Computed values

When the reaction C2H3O2* + H2O → AcOH + OH* at a full inhibitor layer of acetic acid (bound by AcOH + OH* → C2H3O2* + H2O; 6.7 per nm²) on amorphous HfO₂ surface bearing 6.7 OH groups per nm² (simulation cell cross-section 1.19 nm²) is calculated with optB88-vdW//r2SCAN+rVV10 (remark: r2SCAN+rVV10 missed its lab check on layers' densities and losses; one patch of a glass that a learned potential made), the reaction energy from the separated reactants to the adsorbed products is 0.25 eV, the overall energy change of reaction from isolated reactants to isolated products is 1.02 eV and the product desorption energy is 0.77 eV.